Calculations on SmPaGe2O8 [I-4m2] with r²SCAN yield an E_form of -2.88 eV per atom.